First-principles data

In<sub>2</sub>ZnGeN<sub>4</sub> (space group I-42m), point defect Al<sub>i</sub> by r2SCAN (remark: with one Ge atom pushed out of its site) => relaxation volume Ω<sub>rel</sub> of an interstitial aluminum atom 20.7 Å3
PtHf<sub>15</sub>C<sub>8</sub>N<sub>8</sub> (10-1) (space group P1) by r2SCAN => E<sub>surf</sub> 2.31 J/m²
ordered Cs<sub>0.25</sub>K<sub>0.75</sub> (10-11) (space group P6<sub>3</sub>/mmc) by r2SCAN+rVV10 => vacuum work function 2.27 eV
RbHoCdSe3 (space group Cmcm) by r2SCAN+rVV10 => rigidity modulus 18 GPa, Young's modulus E 44 GPa
Hf4ZnN2 (space group P63/mmc) by r2SCAN (remark: with most of the surface rearranged) => area-weighted mean surface energy from the Wulff construction 1.94 J/m², relative area of the most exposed facet family in the Wulff construction 28 %, equilibrium morphology flatness 1, particle elongation (Gibbs–Wulff construction) 1.08, sphericity of the Wulff shape 0.94, formation energy of a 5 nm nanoparticle -0.939 eV per atom
γ-zirconium monohydride (101) by r2SCAN => vacuum work function 3.91 eV
V6GeSi (space group Pm-3), (201) surface by PBEsol => vacuum work function 4.38 eV
strontium orthoborate (013) (space group Pnnm) by r2SCAN => E<sub>surf</sub> 0.64 J/m²